First-principles data

tetragonal SmCuGa3 (I4mm)
functional: DFT (r2SCAN)
CIELAB lightness: 82
a*: -1
yellowness (b*): 2
chroma C*: 3